DFT results

crystal, space group, theory, remark, enthalpy of formation [eV per atom]
Ti2Si, P-62m, DFT-LDA, -, -0.73
MgSnP2, I-42d, DFT-LDA, -, -0.30
Ca2La4Sn2CN, I4/mmm, SCAN+rVV10, -, -0.90
Ir2Si3, P-3m1, DFT-LDA, -, -0.50
MgCd2Te3, Pm, HSE, -, -0.75
Ti5MoAl2C4, P3m1, r²SCAN, -, -0.84
MnGa2Al6, P-62m, r²SCAN+rVV10, doubtful: it includes the strain energy of another functional's geometry, -0.02
Mo4S7Te, R3m, PET-OMat-S (machine-learned potential), -, -0.62
SrAgZn2Sn, Imm2, N12, -, -0.21
CsK2Br3, P-3m1, WC, -, -2.04
Sb3Te2, R-3m, GGA-PBEsol, -, -0.05
Ta3NbPt, Cm, DFT-LDA, doubtful: it includes the strain energy of another functional's geometry, -0.26
Na2ThBr3Cl3, P31m, DFT-LDA, -, -2.04
LaTaSe4, Cmc21, r²SCAN, -, -1.31
Co3In2B2, Cmmm, OFR2, doubtful: it includes the strain energy of another functional's geometry, -0.03
SrIn2P2, R-3m, r²SCAN, -, -0.78